First-principles data

With r2SCAN, we obtain for Lu2ZnO4 (space group Fd-3m) a ρ of 8.48 g/cc and an energy of cohesion of 6.16 eV/atom.
Calculations on Zn2TiO3 (space group P-6m2) with r2SCAN+U yield a ρ of 4.99 g/cc and a density of states at the Fermi level of 0.293 per eV per atom.